Calculated properties

Crystal  Space group  Case  Functional  Remark  Principal ⁹¹Zr hyperfine value (smallest in size) [MHz]  Principal ⁹¹Zr hyperfine value (middle in size) [MHz]  Principal ⁹¹Zr hyperfine value (largest in size) [MHz]
monoclinic ZrO2  P21/c, No. 14  pair made of a nitrogen dopant on an oxygen site and a carbon dopant on an oxygen site, charge 0, spin 1/2, on the O site with 4 Zr at a mean 2.21 Å and the O site with 3 Zr at a mean 2.09 Å, about C1 symmetry, nucleus: Zr with 6 O at 2.08 to 2.21 Å and 1 C at 2.46 Å, 3.04 Å from the atom with the most spin  hybrid DFT (HSE06)  this charge is never the stable one; the isotropic part is numerically unsure by about 3 MHz; the isotropic part lacks core polarization  -52.0  -52.4  -83.0